Calculated properties

Formula & Space group & Method & Remark & Result \\
\hline
La1 O1 Sn1 & P4/nmm, tetragonal & DFT-PBEsol & - & c-axis electron-phonon resistivity at 300 K 212.8 μΩ-cm; average distance an electron travels between collisions at 300 K 7.021 nm \\
lutetium monotelluride (LuTe) & P4/nmm, tetragonal & DFT-PBEsol & - & c-axis electron-phonon resistivity at 300 K 81.24 μΩ-cm \\
Cu1 Ni1 Sb2 Sr2 & P-6m2, hexagonal & DFT-PBEsol & doubtful & c-axis electron-phonon resistivity at 300 K 394.0 μΩ-cm \\
V3WSi2C2 & P3m1 & DFT-r2SCAN & doubtful & c-axis electron-phonon resistivity at 300 K 50.51 μΩ-cm \\